Calculated properties

| Compound | Space group | Case | Method | Remark | Result |
|---|---|---|---|---|---|
| ZrGa2-type Al2Ti | - | (010) surface, thickness t = 18.2 Å | WC | - | electronic DOS in a window of about ±0.2 eV centered on the Fermi energy 0.469 states/eV per atom |
| MoHfN2 | Pnnm, orthorhombic | (100) surface, thickness t = 10.1 Å | GGA-PBEsol | - | electronic DOS in a window of about ±0.2 eV centered on the Fermi energy 0.648 states/eV per atom |
| AgFeAs | P4/nmm | (001) surface, 6.1 Å film | revPBE | doubtful | electronic DOS in a window of about ±0.2 eV centered on the Fermi energy 0.566 states/eV per atom |
| hcp copper | - | (0001) surface, thickness t = 10.3 Å | GGA-PBE | - | electronic DOS in a window of about ±0.2 eV centered on the Fermi energy 0.354 states/eV per atom |
| hcp palladium | - | (10-10) surface, thickness t = 9.4 Å | revPBE | - | electronic DOS in a window of about ±0.2 eV centered on the Fermi energy 1.649 states/eV per atom |
| Ti2PBr | P-6m2, hexagonal | (11-20) surface, thickness t = 5.1 Å | vdW-DF2 | - | electronic DOS in a window of about ±0.2 eV centered on the Fermi energy 0.933 states/eV per atom |
| bcc tantalum | - | (110) surface, thickness t = 11.6 Å | GGA-PBE | - | electronic DOS in a window of about ±0.2 eV centered on the Fermi energy 1.324 states/eV per atom |
| CaCO | - | (100) thin film, ~9 Å thick | GGA-PBEsol | - | electronic DOS in a window of about ±0.2 eV centered on the Fermi energy 0.543 states/eV per atom |
| Mn2SbPSe6 | R3, rhombohedral | - | rVV10 | - | electronic DOS in a window of about ±0.2 eV centered on the Fermi energy 0.368 states/eV per atom; spin polarization near E_F 84.74 %; maximum local spin moment 3.758 Bohr magnetons |
| FeB-type titanium monoboride | - | (001) surface, thickness t = 6.8 Å | GGA-PBE | - | electronic DOS in a window of about ±0.2 eV centered on the Fermi energy 0.786 states/eV per atom |
| InPbTe2 | P4/mmm | (110) surface, 9.5 Å film | GGA-PBEsol | doubtful | electronic DOS in a window of about ±0.2 eV centered on the Fermi energy 0.338 states/eV per atom |
| NbReSi4 | C2/m | (100) surface, 15.9 Å film | GGA-PBE | - | electronic DOS in a window of about ±0.2 eV centered on the Fermi energy 0.399 states/eV per atom |